Simulation summary

Si(100)-(2×1):H with one H per dimer atom, etch step (*Si)2(*SiH)SiF + HF(g) → (*Si)2SiF2 + *SiH2 (HF breaking the Si-Si dimer bond; biaxially strained by +2%), simulation cell of 1.23 nm²
functional: r2SCAN+rVV10
remark: this method missed its lab check on barriers
barrier height ΔE‡ above the adsorbed pre-reaction complex: 1.46 eV
E(TS) − E(separated reactants): 1.06 eV
energy barrier for the reverse reaction: 2.71 eV

(0001)-oriented α-quartz (SiO2) with 9.7 × 10¹⁴ geminal surface hydroxyls per cm², etch step (*O)2SiF2 + PF3(g) → (*O)SiF3 + *OPF2 (PF3 breaking the Si-O back bond), simulation cell of 1.44 nm²
functional: transition-state theory on rev-vdW-DF2//r2SCAN+rVV10
remark: r2SCAN+rVV10 missed its lab check on barriers
log10 of the rate of passage through the TS in s⁻¹ per free site from the gas-phase reactant at 1 Torr and 25 °C: -45.6
log10 of the rate of passage through the TS in s⁻¹ per free site from the gas-phase reactant at 1 Torr and 250 °C: -25.9
log10 of the rate of passage through the TS in s⁻¹ per free site from the gas-phase reactant at 1 Torr and 600 °C: -15.2
log10 of the rate constant in s⁻¹ for passage from the adsorbed state through the TS at 25 °C: -37.7
log10 of the rate constant in s⁻¹ for passage from the adsorbed state through the TS at 250 °C: -17.0

non-crystalline Zr2Al2O7, reaction Al-O + H2O → Al-OH + H-O of one molecule with one Al-O bond, for a representative 1.81 Å bond between the Al under attack (bound to 5 O) and the leaving-group O (bound to 1 Al and 2 Zr, at 112° and 133° to the bond)
functional: rev-vdW-DF2 on r2SCAN+rVV10 geometries
remark: barely checked against measurements; a learned potential made the glass; other bonds change too; probably about 0.2 eV too low, to judge by coupled cluster on molecules; the search is unsure in glasses with a metal; the attacked bond doesn't fully break; a higher saddle may lie on the way
transition-state energy relative to the gas-phase molecule and pristine glass: 1.22 eV

amorphous InGaZnO4 (a-InGaZnO4), O atom (bonded to 2 In and 1 Ga at 1.90 to 2.17 Å), quenched structure 1, no defects
functional: r²SCAN
remark: such values missed their lab check; a learned potential made the glass
C_Q (e²qQ/h) of ¹⁷O: 5.19 MHz
ηQ: 0.15